Computed values

At the PBEsol + harmonic transition-state theory on rescaled r2SCAN geometries and vibrations level, interstitial I (I_i) diffusion in CTi (Fm-3m, no. 225) (I replacing C at rest, the C atom kicked out, gas reference HI and H2 at 1 bar each, dilute, no compounds formed) (remark: not checked against measurements; the small cell strains the interstitial, raising its energy; the small cell strains the saddle, raising its energy; a lower path may have been missed) shows a log10 P (permeability in atoms/m/s, T = 100 °C) of -174.5, a log10 P (permeability in atoms/m/s, T = 400 °C) of -89.0 and a log10 P (permeability in atoms/m/s, T = 800 °C) of -49.1.